DFT results

Within LDA, BaSrPb2O6 (I-42m) (remark: doubtful: it includes the strain energy of another functional's geometry) is found to have a formation energy referenced to the I4/mcm phases of BaPbO3 and SrPbO3 of 0.407 meV atom⁻¹.